At the r2SCAN+rVV10 level, MeOH adsorbed on InP(100)-(2×2), ending in P dimers with one H each (molecular adsorbate, areal density 0.72 nm⁻²) shows a net Bader charge on the adsorbate of -0.02 e and a vacuum level shift on adsorption of -0.36 eV.